Crystal  Space group  Functional  Longitudinal wave speed c_L in a polycrystal [km s⁻¹]  Transverse sound velocity v_t of the polycrystalline aggregate [km s⁻¹]  Θ_D (elastic) [K]
Mg6La4CuAg  Fmm2, no. 42  PBEsol  3.754  2.051  231.6
ordered LaCuAl2.5Ga0.5  Amm2, no. 38  r2SCAN  5.647  3.372  413.1
Mo3CuAl2  Amm2, no. 38  PBEsol  6.046  3.015  413.6
La2RhNi2  Immm  PBEsol  3.763  1.392  176.6